First-principles data

Calculations on Ta2NiMg2O8 (001) (C2/c) (top layer a half layer of O, then O, a half layer of O and O) with r2SCAN+U yield an outward shift δz of outer O atoms with respect to mid-slab of -0.61 Å.
With r2SCAN meta-GGA, we obtain for spinel Sn3N4 (111) (top layer a half layer of Sn, then Sn and 3 N) an outward shift δz of outer Sn atoms with respect to mid-slab of 0.21 Å.
With r2SCAN meta-GGA, we obtain for the (1-10) surface of CaSi2B2O8 (P-1) (ending in 2 B over CaO4) an outward shift δz of outer B atoms with respect to mid-slab of -0.23 Å.
With r2SCAN meta-GGA, we obtain for AlGa4Cu3Y2 (112) (P-4m2) (top layer CuGa, then Y2CuGa2Al) an outward shift δz of outer Ga atoms with respect to mid-slab of -0.06 Å and an outward shift δz of outer Cu atoms with respect to mid-slab of -0.23 Å.
With r2SCAN meta-GGA, we obtain for V4Si2C (130) (Pbam) (top layer V, then V and V) an outward shift δz of outer V atoms with respect to mid-slab of -0.05 Å.
Calculations on Nb2O2F3 (110) (C2/c) (top layer F, then F, Nb and O) with r2SCAN meta-GGA yield an outward shift δz of outer F atoms with respect to mid-slab of 0.23 Å.
With r2SCAN meta-GGA, we obtain for MoSi (110) (P4/nmm) (top layer MoSi, then MoSi) an outward shift δz of outer Mo atoms with respect to mid-slab of -0.11 Å and an outward shift δz of outer Si atoms with respect to mid-slab of 0.05 Å.
With r2SCAN meta-GGA, we obtain for the (101) surface of Y4CN (Imma) (ending in half a plane of N over 3 Y) an outward shift δz of outer N atoms with respect to mid-slab of -0.55 Å.
Calculations on the (110) surface of Co3ZnGa2 (P4/mmm) (ending in Co3ZnGa2 over Co3ZnGa2) with r2SCAN meta-GGA yield an outward shift δz of outer Zn atoms with respect to mid-slab of 0.09 Å, an outward shift δz of outer Ga atoms with respect to mid-slab of 0.17 Å and an outward shift δz of outer Co atoms with respect to mid-slab of -0.05 Å.
With r2SCAN meta-GGA, we obtain for Au2BaP4 (013) (Fddd) (top layer P, then P and BaAu2) an outward shift δz of outer P atoms with respect to mid-slab of -0.25 Å.
Calculations on Nb2Ni4O9 (100) (Pbcn) (top layer Ni2O2, then O) with r2SCAN+U yield an outward shift δz of outer Ni atoms with respect to mid-slab of -0.20 Å.
With r2SCAN meta-GGA, we obtain for the (10-10) surface of Ba3Y2WO9 (P-3m1) (ending in half a plane of O over BaY) an outward shift δz of outer O atoms with respect to mid-slab of 0.33 Å.
With r2SCAN+rVV10, we obtain for Cs2Ge2Se5 (010) (C2/c) (top layer Se, then 2 Se) an outward shift δz of outer Se atoms with respect to mid-slab of 0.03 Å.
With r2SCAN+rVV10, we obtain for the (10-1) surface of La6P5F (C2/m) (ending in La6P5F over La6P5F) an outward shift δz of outer P atoms with respect to mid-slab of 0.03 Å and an outward shift δz of outer F atoms with respect to mid-slab of -0.33 Å.
Calculations on Al7Sr8 (110) (P2_13) (top layer Sr (out of SrAl), then Sr, Al (out of SrAl) and Sr) with r2SCAN meta-GGA yield an outward shift δz of outer Sr atoms with respect to mid-slab of -0.16 Å.
With r2SCAN meta-GGA, we obtain for Heusler GaFeCo2 (100) (top layer a half layer of FeGa, then 2 Co) an outward shift δz of outer Ga atoms with respect to mid-slab of -0.11 Å and an outward shift δz of outer Fe atoms with respect to mid-slab of -0.17 Å.
With r2SCAN meta-GGA, we obtain for PtNiCa2O6 (20-1) (C2/m) (top layer a half layer of Ni, then 2 O) an outward shift δz of outer Ni atoms with respect to mid-slab of -0.78 Å.
With r2SCAN meta-GGA, we obtain for RbBF4 (100) (Pnma) (top layer F (out of 3 F), then B, 2 F (out of 3 F) and F) an outward shift δz of outer F atoms with respect to mid-slab of -0.71 Å.
With r2SCAN meta-GGA, we obtain for ordered Ag2Te0.5Se2.5 (110) (I4/m) (top layer AgSe, then Se) an outward shift δz of outer Se atoms with respect to mid-slab of -0.11 Å and an outward shift δz of outer Ag atoms with respect to mid-slab of -0.23 Å.
Calculations on Cs3SbO3 (100) (P2_13) (top layer O, then Cs, SbO and O) with r2SCAN+rVV10 yield an outward shift δz of outer O atoms with respect to mid-slab of -0.30 Å.
With r2SCAN+rVV10, we obtain for chalcopyrite SnZnSb2 (110) (top layer Sb, then ZnSn) an outward shift δz of outer Sb atoms with respect to mid-slab of 0.10 Å.
With r2SCAN meta-GGA, we obtain for AgPt5Si (101) (P4/mmm) (top layer a half layer of Pt, then Pt and Pt) an outward shift δz of outer Pt atoms with respect to mid-slab of -0.24 Å.
Calculations on IrSrO4 (102) (Pbcm) (top layer O, then O and O) with r2SCAN meta-GGA yield an outward shift δz of outer O atoms with respect to mid-slab of -0.16 Å.
With r2SCAN+rVV10, we obtain for the (001) surface of Pr(HPO3)(H2PO2)·2H2O (P212121) (ending in H over H and H) an outward shift δz of outer H atoms with respect to mid-slab of -0.36 Å.
Calculations on the (010) surface of CaP3 (P-1) (ending in Ca over 2 P) with r2SCAN meta-GGA yield an outward shift δz of outer Ca atoms with respect to mid-slab of -0.50 Å.
Calculations on α-Hg3S2Cl2 (100) (I2_13) (top layer a half layer of Cl, then a half layer of Hg, a half layer of Cl and Hg) with r2SCAN+rVV10 yield an outward shift δz of outer Cl atoms with respect to mid-slab of 0.38 Å.
Calculations on TbCsS2 (10-14) (R-3m) (top layer S, then CsTb) with r2SCAN+rVV10 yield an outward shift δz of outer S atoms with respect to mid-slab of -0.04 Å.
Calculations on ZrPdF6 (0001) (R-3) (top layer a half layer of Pd, then 3 F) with r2SCAN meta-GGA yield an outward shift δz of outer Pd atoms with respect to mid-slab of -1.20 Å.
With r2SCAN meta-GGA, we obtain for CuBaSi (100) (P2_13) (top layer Cu, then Ba) an outward shift δz of outer Cu atoms with respect to mid-slab of -0.42 Å.
With r2SCAN+rVV10, we obtain for Pt2Te3 (0001) (R-3m) (top layer Te, then Pt, Te and Te) an outward shift δz of outer Te atoms with respect to mid-slab of 0.04 Å.
With r2SCAN meta-GGA, we obtain for the (112) surface of SrS2 (I4/mcm) (ending in S over Sr2S2) an outward shift δz of outer S atoms with respect to mid-slab of -0.01 Å.
With r2SCAN meta-GGA, we obtain for the (11-1) surface of Cu2O(SO4) (C2/m) (ending in half a plane of Cu over O, O, S and CuO2) an outward shift δz of outer Cu atoms with respect to mid-slab of -0.59 Å.